DFT results

Formula & Symmetry & Case & Functional & Remark & Result \\
\hline
uncovered Ta(110) surface & - & etch step CCl4(g) → CCl (on 4 Ta) + 3 Cl (each on 3 Ta) (CCl4 breaking its C-Cl bond), periodic surface cell, 1.23 nm² in area & r2SCAN+rVV10 & not checked against measurements; no saddle was found & activation barrier (from the start of the path) 0.00 eV \\
single W atom adsorbed on a suspended 2H-MoTe2 monolayer & - & - & HSE06 & the defect holds the carrier little better than the perfect sheet does; the same atoms are lower as another defect; a charge is only barely stable; such values missed their lab check & transition level above valence band (0/-1) 1.52 eV; transition level below conduction band (0/-1) 0.05 eV; transition level relative to the vacuum level (0/-1) -3.70 eV \\
adsorbed HCN on Cu(111) & - & - & detailed balance with unit sticking on optB88-vdW//rev-vdW-DF2 & the same calculation in rev-vdW-DF2 missed its lab check on binding energies & log10 of the desorption rate constant in s⁻¹ (200 °C) 11.5; log10 of the desorption rate constant in s⁻¹ (300 °C) 12.0; log10 of the desorption rate constant in s⁻¹ (400 °C) 12.4 \\
the aqueous cleavage of the Si-O bond of Si(NH2)2(OH)-OSiH3 (a cluster model of silicon oxynitride) by water & - & 3 further explicit waters, in pure water, associative path & ωB97M-V/SMD//B3LYP-D4 & this method missed its lab check & Gibbs energy of the reactant complex relative to the separated reactants (25 °C) 14.6 kJ/mol; Gibbs energy of the first transition state relative to the separated reactants (Si-O forms and 2 H transfers, 25 °C) 62.8 kJ/mol; Gibbs energy of the first intermediate relative to the separated reactants (adduct, 25 °C) -10.3 kJ/mol; Gibbs energy of the second transition state relative to the separated reactants (H transfer, 25 °C) 13.9 kJ/mol; Gibbs energy of the second intermediate relative to the separated reactants (adduct, 25 °C) 7.6 kJ/mol; Gibbs energy of the third transition state relative to the separated reactants (Si-O forms and H transfer, 25 °C) 50.1 kJ/mol \\
amorphous InGaZnO4 cooled from the melt at 3 K/ps & - & O atom (bonded to 1 In, 1 Ga and 1 Zn at 1.81 to 2.09 Å), quenched, defect-free, sample ID 5 & HSE06 on r2SCAN geometries & such values missed their lab check; a learned potential made the glass & quadrupole coupling C_Q of ¹⁷O 5.23 MHz \\
α-Ti & P63/mmc & Cr on Ti's site & PBEsol & this method missed its lab check & lowest principal value of the elastic dipole (positive if it expands the crystal) -4.2 eV; middle principal value of the elastic dipole (positive if it expands the crystal) -3.0 eV; highest principal value of the elastic dipole (positive if it expands the crystal) -3.0 eV \\
gaseous IrOCl2 & - & name: dichlorooxoiridium & ωB97M-V//ωB97X-D3(BJ) & - & change in the cation's energy on relaxing from the neutral's geometry -0.25 eV; change in the anion's energy on relaxing from the neutral's geometry -0.54 eV \\
B–H bond scission of BH* to B* + H* over Mo(110) & - & - & harmonic transition-state theory on RPBE//rev-vdW-DF2 & - & log10 of the forward rate constant in s⁻¹ (200 °C) 8.7; log10 of the forward rate constant in s⁻¹ (300 °C) 9.4; log10 of the forward rate constant in s⁻¹ (400 °C) 9.9; log10 of the backward rate constant in s⁻¹ (300 °C, per site at unit coverages) 9.5 \\
clean NiSi(010) slab (Miller indices referred to the Pnma cell with b shortest) & - & N atom (bonded to N, and to Si and Ni of the surface) of intact adsorbed N2O, areal coverage of 0.89 per square nanometer & r2SCAN+rVV10 & the thin slab distorts; the surface is metastable, as it has a lower form; at best metastable, as a reacted form is lower; a bond of the surface opens & bond length N-N 1.31 Å; bond length N-Si (to the surface) 1.79 Å; bond length N-Ni (to the surface) 1.93 Å; height above the adsorbate-free surface's top heavy atom 1.1 Å \\
gas-phase reaction ZnMe(OiPr) → Zn(OiPr) + Me & - & - & r2SCAN-D4//PBE0-D3(BJ) & the same calculation in ωB97M-V missed its lab check & bond dissociation enthalpy at 298 K 293.6 kJ/mol \\
hydroxylated m-ZrO2(-111) with 4.5 bridging OH/nm² & - & reaction O-H* + HfCl4 → O-HfCl3* + HCl at a full inhibitor layer of acetylacetone (enol) (bound by Hacac + OH* → C5H7O2* + H2O; 3.0 per nm²), less one molecule per cell,, 1.33 nm² of surface per supercell & rev-vdW-DF2//r2SCAN+rVV10 & not checked against measurements; a lower path may exist; the reference layer relaxed to a lower form; the top may be a constrained point on the way into the layer & transition-state energy (relative to the separated reactants) -0.99 eV; shift of the transition-state energy by the inhibitor (inhibited less uninhibited surface, each at its best site) 0.97 eV \\
amorphous In-Ga-Zn-O (In:Ga:Zn = 1:1:4) & - & O atom (neighbours Zn at 1.92 Å (which has 4 O), Zn at 2.00 Å (4 O), Zn at 2.01 Å (4 O), Zn at 2.05 Å (4 O); 2.42 Å from the defect) at an O vacancy (charge +2; the missing O was bonded to 1 Ga and 3 Zn; nearest metals Zn at 2.2 Å, Zn at 2.4 Å, Ga at 2.4 Å, Zn at 2.6 Å and Ga at 3.1 Å), 1 eV broadening, energies calibrated against the measured ZnO peak & r2SCAN with a full core hole & such values missed their lab check; a learned potential made the glass & onset of the O K-edge absorption (where the cross-section reaches 0.25 Mb) 532.26 eV; centroid of the O K-edge absorption (over 528 to 548 eV) 538.52 eV; peak energy of the O K-edge absorption (1st of 3 peaks) 534.0 eV; peak energy of the O K-edge absorption (2nd of 3 peaks) 538.7 eV; peak energy of the O K-edge absorption (3rd of 3 peaks) 545.6 eV \\
perovskite SrTiO3 with 2 Ca for Sr in 8 formula units & - & one quasi-random cell, stress-free, space group Pmm2, pseudocubic axes a ≤ b ≤ c & PBEsol & not checked against measurements; the perovskite cell's tilts and polarity may come from its cation order & mean bond angle at the anions that join octahedra 164.3 degrees \\
dissociation of adsorbed SiF3I into SiF2I* and F* on Si-terminated t-MoSi2(112) (tetragonal) & - & - & r2SCAN+rVV10//rev-vdW-DF2 & not checked against measurements & reaction energy (each species adsorbed separately) -1.18 eV \\
Cu(CF3C(O)CC(CF3)O)(hfac) adsorbed on Al-terminated θ-CuAl2(001) & - & hfac: hexafluoroacetylacetonate & rev-vdW-DF2 & - & net Bader charge on the adsorbate -5.34 e; work function change on adsorption (one adsorbate per 1.83 nm²) 0.98 eV; highest harmonic wavenumber of the adsorbate 3108 cm-1 \\
amorphous In-Ga oxide (In:Ga = 1:2) & - & O atom (neighbours Ga at 1.86 Å (which has 5 O), Ga at 1.89 Å (3 O), Ga at 1.99 Å (5 O); 3.02 Å from the defect) at an O vacancy (charge +1; the missing O was bonded to 3 Ga; nearest metals Ga at 1.9 Å, Ga at 2.0 Å, Ga at 2.5 Å, In at 3.2 Å and Ga at 3.3 Å) & HSE06 on r2SCAN geometries & a learned potential made the glass; it may ionize in a larger cell; this form is never the stable one in HSE06 & net s spin on the atom (in its PAW sphere) 0.008 electrons; net p spin on the atom (in its PAW sphere) 0.052 electrons \\
amorphous In-Ga-Zn-O (In:Ga:Zn = 1:3:6) & - & Zn atom (bonded to 4 O; 3.71 Å from the defect) at an O vacancy (charge +2; the missing O was bonded to 2 Ga and 2 Zn; nearest metals Zn at 2.4 Å, Ga at 2.4 Å, Zn at 2.5 Å, Ga at 3.0 Å and Zn at 3.1 Å) & LAK on r2SCAN geometries & such values missed their lab check; a learned potential made the glass & quadrupole coupling C_Q of ⁶⁷Zn -12.3 MHz \\
aqueous [RuO(NH3)(H2O)4]²⁺ ion & - & octahedral, S = 1 & B3LYP-D4/C-PCM with 12 explicit outer waters & - & mean bond length from Ru to ammonia 2.092 Å; mean bond length from Ru to oxo 1.750 Å; mean bond length from Ru to water 2.120 Å; number of hydrogen bonds donated to the outer waters 9; number of hydrogen bonds accepted from the outer waters 1 \\
amorphous In-Ga-Zn-O (In:Ga:Zn = 1:3:2) & - & O atom (bonded to 2 Ga and 1 Zn; 3.03 Å from the defect) at an O vacancy (charge 0; the missing O was bonded to 1 In, 1 Ga and 1 Zn; nearest metals Zn at 1.7 Å, In at 2.0 Å, Ga at 2.6 Å, Zn at 3.2 Å and Ga at 3.6 Å) & r2SCAN & such values missed their lab check; a learned potential made the glass & quadrupole coupling C_Q of ¹⁷O 5.47 MHz; field-gradient asymmetry η 0.45 \\
H_i in the interfacial region of Si3N4 on Si(001) & - & depth 1.0 Å in Si (interface 1), bonded to 1 N in charge state +1 and to 1 Si in charge state -1 & HISS & one site in one model; the same calculation in HSE06 missed its lab check & effective correlation energy U (charge 0) -0.42 eV \\
zincblende indium phosphide & - & Pt atom occupying an In lattice site & DD-RSH-CAM & spin-orbit coupling matters here, and is left out; less sure for a partly filled d or f shell; a charge may not be stable & transition level above valence band (-1/-2) 1.36 eV; transition level below conduction band (-1/-2) 0.09 eV \\
initially clean Al(110) after adsorption of 6.7 Cl atoms per nm² & - & periodic surface cell, 0.90 nm² in area & RPBE//r2SCAN+rVV10 & r2SCAN+rVV10 missed its lab check on level shifts & work function 5.01 eV; change in work function from the unmodified surface 0.99 eV \\
CaF2-type nickel disilicide & - & relaxed using the r2SCAN functional & HSE06 & - & ballistic conductance per area (across the (001) plane) 0.500 ×10¹⁵ S/m²; ballistic conductance per area (across the (110) plane) 0.535 ×10¹⁵ S/m²; ballistic conductance per area (across the (111) plane) 0.569 ×10¹⁵ S/m² \\
H-covered 2×2 GaN(0001) with adsorbed N adatoms & - & reaction Mg(C5H5)2(g) + H* → MgC5H5* + C5H6(g) (exchange with a surface group; the molecule's C atom bonds to the surface group's H atom, and the rest of the molecule stays on the surface) at a surface N adatom, slab model with a 1.05 nm² lateral cell & HSE06-D3(BJ)//r2SCAN+rVV10 & not checked against measurements & adsorption energy before reaction (negative if bound) -1.26 eV; reaction energy (from the separated reactants to the separated products) 0.56 eV; reaction energy (from the separated reactants to the adsorbed products, before desorption) -0.08 eV; desorption energy of the gaseous product 0.63 eV \\